Calculated properties

PBE run on AuIrF8 (gold iridium fluoride) (No. 113) finished: net spin moment = 0.28 μB/atom